HSE06-D3(BJ)//r²SCAN+rVV10 predicts that the reaction O-H* + Ru(tmm)(CO)3 → O-Ru(CO)3(tmm·H)* (Ru(tmm)(CO)3 = tricarbonyl(trimethylenemethane)ruthenium) at a full inhibitor layer of trimethoxy(propyl)silane (bound by Si(nPr)(OMe)3 + H* → SiC5H13O2* + CH4O; 2.3 per nm²) on hydroxylated (-111) surface of monoclinic ZrO2, with 4.5 bridging OH groups per nm² (1.33 nm² of surface per supercell) (remark: not checked against measurements; from a constrained structure, not a true saddle) has a transition-state energy relative to the separated reactants of 3.22 eV, a reaction barrier from the adsorbed state of 3.81 eV and an inhibitor-induced shift in transition-state energy (inhibited minus uninhibited surface, each at its best site) of 3.04 eV.
transition-state theory on ωB97M-V predicts that the gas-phase reaction Mo(NMe2)4 + HF → MoF(NMe2)3 + HNMe2 (remark: not checked against measurements; the reactants first form a complex; a lower saddle may have been missed; the barrier from the reactants' complex may be much higher; at the collision or kT/h limit) has a log10(k′/s⁻¹), with k′ the pseudo-first-order rate constant at 100 Pa co-reactant and 200 °C of 6.9.
rev-vdW-DF2 gives CH3N* dissociation to CH3* + N* at the (110) surface of tungsten a transition-state C–N bond length for the bond being broken of 2.04 Å, a magnitude of the TS imaginary frequency with the slab atoms held fixed of 628 1/cm, a net QTAIM charge on the adsorbate in the transition state of -1.19 e and a ΔE_ZPE‡ for the forward reaction of -0.12 eV.
harmonic transition-state theory on r²SCAN+rVV10//rev-vdW-DF2 predicts that BH2Br* dissociation to BH2* + Br* at the (110) surface of molybdenum (remark: the same calculation in rev-vdW-DF2 missed its lab check on barriers; the saddle is mainly another motion than the bond's breaking) has a log10 of the forward rate constant in s⁻¹ at 200 °C of 12.1, a log10 of the forward rate constant in s⁻¹ at 300 °C of 12.2, a log10 of the forward rate constant in s⁻¹ at 400 °C of 12.2, a 300 °C reverse rate constant per site at unit coverages, log10(k/s⁻¹) of 1.3 and a common logarithm of the reaction probability per molecule striking the surface from the gas at 300 °C of 0.0.
r²SCAN gives an In atom (neighbours O at 2.06, 2.07, 2.12, 2.12 and 2.40 Å; nearest metal Ga at 3.17 Å; 3.98 Å from the defect) at an O vacancy holding one H (charge 0; as H on metal; the missing O was bonded to 3 In and 1 Ga; nearest metals Ga at 1.6 Å, In at 2.3 Å, In at 2.5 Å, In at 3.6 Å and Ga at 3.8 Å) in amorphous In-Ga-Zn-O (In:Ga:Zn = 3:1:1) (remark: a learned potential made the glass; it may ionize in a larger cell; this form is never the stable one in HSE06) a s-channel spin population in the atom's projector augmented-wave sphere of 0.005 electrons, an on-site p spin magnetisation within the PAW radius of 0.003 electrons and a l = 2 spin population in the atom's PAW augmentation sphere of 0.000 electrons.
LDA predicts that wurtzite-structure Al0.67Sc0.33N with 16.7% of its cation sites occupied by La ((0001) thin film, -3% epitaxial strain, one Al24Sc16La8N48 SQS supercell, lowest unconstrained path found for ferroelectric switching of 48 f.u.) (remark: not checked against measurements) has a transition-state energy for polarization switching, relative to the initial polar state of 39.1 meV per formula unit.
PBEsol + a Boltzmann size-effect model predicts that scandium ruthenium carbide (ScRu3C) (Pm-3m) (grain-boundary-free, perfectly rough surfaces (p = 0), orientationally averaged) (remark: not checked against measurements; its bulk resistivity comes from a calculation that missed its lab check) has a resistivity of a 5 nm wide square wire at 295 K of 43.1 μΩ·cm, a resistivity of a 10 nm wide square wire at 295 K of 30.0 μΩ·cm, a resistivity of a 20 nm wide square wire at 295 K of 23.4 μΩ·cm and a resistivity of a 50 nm wide square wire at 295 K of 19.5 μΩ·cm.
rev-vdW-DF2 gives CH3CCH adsorbed on Al-terminated Al3Ti(110) a ΔZPE_ads of 0.04 eV, a q_ads (Bader) of -2.40 e, a work function change upon adsorption at one adsorbate per 1.4 nm² of -0.25 eV and a wavenumber of the stiffest harmonic adsorbate mode of 2967 1/cm.
r²SCAN + transition-state theory with a kT/h prefactor predicts that a regular O atom near the interface of amorphous Al2O3 on bixbyite In2O3(001) (0.1 Å into the amorphous Al2O3 from interface 1, total charge +1, reaction: O-H → H on another O, sought towards the channel's middle) (remark: one path at one site in one model; not checked against measurements) has a log10 k_−1 (k_−1 in s⁻¹, reverse step, ZPE-corrected) at 125 °C of 5.1 and a log10 k_−1 (k_−1 in s⁻¹, reverse step, ZPE-corrected) at 400 °C of 8.5.
transition-state theory on r²SCAN-D4//PBE0-D3(BJ) predicts that the gas-phase reaction ZnH2 + H2S → ZnH(SH) + H2 (remark: not checked against measurements; the barrier from the reactants' complex may be much higher) has a log10(k′/s⁻¹), with k′ the pseudo-first-order rate constant at 100 Pa co-reactant and 200 °C of -0.1, a log10(k′/s⁻¹), with k′ the pseudo-first-order rate constant at 100 Pa co-reactant and 300 °C of 0.7 and a log10(k′/s⁻¹), with k′ the pseudo-first-order rate constant at 100 Pa co-reactant and 400 °C of 1.3.
r²SCAN+rVV10 gives the reaction HexSH → C6H13S* + H* (by S-H scission, with the H going to the surface's N; HexSH = hexanethiol) on bare TiN(100) surface (1.16 nm² of surface per supercell) (remark: this method missed its lab check on barriers; crowded by its periodic images) a reaction barrier from the adsorbed state of 0.26 eV.
ωB97M-V//ωB97X-D3(BJ) gives the dissociation of MoCl(CO)3⁺ into MoCl(CO)2 and CO⁺ in the gas phase (remark: not checked against measurements; a ground state's spin is unsure) a reaction energy for dissociation at 0 K of 7.75 eV.
ωB97M-V//r²SCAN+rVV10 gives HF on fluorinated r-GeO2(110) with terminal and bridging F densities of 5.6 and 5.6 nm⁻² (non-dissociative adsorption, θ = 0.93 nm⁻²) (remark: not checked against measurements; depends on the slab's thickness) an energy of adsorption, negative when adsorption is favorable of -0.31 eV.
RPBE//r²SCAN+rVV10 predicts that the reaction Hf* + 2 AlCl3(g) → [2 Al in Hf's place, with 2 Cl adsorbed]* + HfCl4(g) at a top Hf atom (originally bonded to 6 O) on clean (-111) facet of m-HfO2 (periodic surface cell, 1.31 nm² in area) (remark: not checked against measurements) has a ΔE_conv of -1.84 eV.
PBEsol + a wind-force scattering model gives the impurity-diffusion jump of one manganese atom into a neighboring ruthenium vacancy in ruthenium (P63/mmc) (jump distance 2.64 Å, fractional displacement (0.33, 0.67, 0.5)) (remark: the same calculation in r2SCAN missed its lab check; its sign is often wrong in transition metals) a wind effective charge–resistivity product K for current along the hop direction (negative if the atom is pushed with the electrons) of 43 μΩ·cm.
transition-state theory on optB88-vdW//r²SCAN+rVV10 gives tricarbonyl(cycloheptatriene)molybdenum adsorbed on a full inhibitor layer of butylphosphonic acid (bound by BuPO3H2 + OH* → PC4H10O3* + H2O; 5.4 per nm²) on amorphous Al2O3 surface bearing 7.2 OH groups per nm² (1.11 nm² of surface per supercell) (remark: not checked against measurements; one patch of a glass that a learned potential made; the reference layer relaxed to a lower form; the slab has a lower form; with estimated vibrations) an activation energy for molecular desorption from the Arrhenius equation at 250 °C of 0.84 eV, a common logarithm of k_des in s⁻¹ for the molecularly adsorbed species leaving intact at 150 °C of 7.9, a common logarithm of k_des in s⁻¹ for the molecularly adsorbed species leaving intact at 250 °C of 9.8 and a common logarithm of k_des in s⁻¹ for the molecularly adsorbed species leaving intact at 350 °C of 11.1.
r²SCAN + SOC + Boltzmann transport with a constant mean free path gives iridium germanide (IrGe4) (P3121) (crystal structure from r2SCAN) (remark: the same calculation in r2SCAN missed its lab check; so anisotropic that a polycrystal's value can lie far from the mean) an ordinary Hall coefficient for B ∥ a and ωcτ ≪ 1 at 295 K (RH < 0 for electrons) of 5.61 ×10⁻¹⁰ m³/C, a low-field ordinary Hall coefficient RH at 295 K for B ∥ c of 46.9 ×10⁻¹⁰ m³/C and a directionally averaged low-field Hall coefficient R0 at T = 295 K of 19.4 ×10⁻¹⁰ m³/C.
a collision-limit estimate on PBE0-D3(BJ) predicts that the gas-phase reaction Ge(NMe2)3(OH) → Ge(NMe2)3 + OH (remark: not checked against measurements) has a log10 of an upper bound on the high-pressure rate constant in s⁻¹ at 200 °C of -27.2, a log10 of an upper bound on the high-pressure rate constant in s⁻¹ at 300 °C of -19.3 and a log10 of an upper bound on the high-pressure rate constant in s⁻¹ at 400 °C of -13.8.
optB88-vdW//rev-vdW-DF2 gives the reaction Al(C2H5)* → Al* + C2H5* on Al-terminated γ-TiAl(110) (remark: the same calculation in rev-vdW-DF2 missed its lab check) a forward activation barrier from the adsorbed reactant of 1.17 eV.
r²SCAN+rVV10 gives HfO2 (polar orthorhombic Pca2₁) doped with Sr on 6.25% of the cation sublattice and charge-balanced by vacancies on 3.12% of O sites ((001) film, εxx = εyy = 0%, single SQS cell (Hf30Sr2O62)) (remark: not checked against measurements) a calculated VBM–CBM gap (counting any defect levels) of 4.1 eV.
HISS predicts that carbon on the nitrogen site in β-silicon nitride (N site in a shell of 3 Si, mean radius 1.74 Å, charge states 0 and -1 with net moments of 1 μB and 0 μB respectively, the 0 state being metastable) has a mass-weighted structural difference ΔQ = (Σ mi ΔR_i²)^½ between charge states 0 and -1 of 0.91 amu^½ Å and a max. atomic displacement, 0/-1 of 0.08 Å.
r²SCAN with a full core hole gives an O atom (of a hydroxyl; neighbours Ga at 2.04 Å (which has 5 O), In at 2.09 Å (6 O); H at 0.982 Å; 0.98 Å from the defect) at interstitial H (charge +1; as a hydroxyl; nearest metals In at 2.7 Å, Ga at 2.7 Å, In at 2.7 Å, Ga at 2.8 Å and In at 2.9 Å) in non-crystalline In-Ga oxide of metal composition In:Ga = 1:1 (spectral broadening 1 eV, measured ZnO peak used as the energy calibration standard) (remark: not checked against measurements; a learned potential made the glass; includes a lasting rearrangement of the glass) an O K-edge absorption intensity at the top of peak 1 of 3 (as a cross section) of 0.45 Mb, an O K-edge absorption cross section at the 2nd of 3 peaks of 0.98 Mb and a peak absorption cross section σ_peak at the oxygen K edge (3rd peak out of 3) of 1.29 Mb.
HSE06 ΔSCF on r²SCAN geometries gives an O atom (neighbours Ga at 1.89 Å (which has 4 O), Ga at 1.98 Å (4 O), Ga at 1.98 Å (4 O), In at 2.57 Å (5 O); 2.51 Å from the defect) at an O vacancy (charge +2; the missing O was bonded to 2 In and 1 Ga; nearest metals Ga at 2.2 Å, In at 2.5 Å, In at 2.6 Å, Ga at 3.1 Å and In at 3.4 Å) in amorphous In-Ga-Zn-O (In:Ga:Zn = 1:4:1) (remark: not checked against measurements; a learned potential made the glass; without the cell's charged background, about 0.2 eV higher per unit of positive charge) an O 1s chemical shift in binding energy, referenced to the average of all O sites in the defect-free film of 1.28 eV.
harmonic transition-state theory on RPBE//rev-vdW-DF2 predicts that SiHF(ads) → SiH(ads) + F(ads) on C54-TiSi2(131) (Si/Ti termination, a < b < c) (remark: the saddle is mainly another motion than the bond's breaking) has a log10 of the forward rate constant in s⁻¹ at 200 °C of 10.2, a log10 of the forward rate constant in s⁻¹ at 300 °C of 10.6, a log10 of the forward rate constant in s⁻¹ at 400 °C of 10.9 and a 300 °C reverse rate constant per site at unit coverages, log10(k/s⁻¹) of 4.5.